DFT results

1. ordered Ta0.5Nb0.5N (Pmm2, no. 25), at 5 GPa: DFT (LDA) volume per atom 10 A^3/atom
2. Ti2SiC (P-6m2): DFT-PBEsol volume per atom 13 A^3/atom
3. Al5GaIn2N8 (P3m1, no. 156), under biaxial strain of +1.6% in the (0001) plane: DFT-PBE volume per atom 12 A^3/atom
4. LaLuAl2O6 (R32): MACE-MPA-0+D3(BJ) (machine-learned potential) volume per atom 10 A^3/atom
5. Ga2Sc5N7 (R-3m, no. 166), under biaxial strain of +0.5% in the (0001) plane: DFT-PBE volume per atom 11 A^3/atom
6. SnGeSi (P3m1, no. 156), -2% [11-20] uniaxial strain: PBE+D3(BJ) volume per atom 26 A^3/atom
7. W2Ir3Co3 (Amm2): TPSS (remark: doubtful) volume per atom 13 A^3/atom
8. In8MnCa2 (P4/mmm, no. 123): DFT-PBE volume per atom 25 A^3/atom
9. Co6TaTi (P4/mmm, no. 123), -2% [100] uniaxial strain: EAM (force field) volume per atom 12 A^3/atom
10. TaOSe (Cmmm, no. 65): DFT-r2SCAN volume per atom 17 A^3/atom
11. Pt5CoFe4 (P4/mmm, no. 123), -0.75% [100] uniaxial strain: PET-OMat-S (machine-learned potential) volume per atom 13 A^3/atom
12. ordered Ga0.6Al0.4As (R3m, no. 160): PET-OMat-S (machine-learned potential) volume per atom 24 A^3/atom
13. AlGaCu2O4 (P-3m1, no. 164): DFT-PBEsol volume per atom 11 A^3/atom
14. PbCaHf2O6 (P4/mmm), at 3 GPa: DFT-PBEsol volume per atom 13 A^3/atom
15. CoHfP (Pnma, no. 62): DFT-PBE volume per atom 14 A^3/atom
16. PbRu4Si3 (R3, no. 146): DFT-r2SCAN volume per atom 15 A^3/atom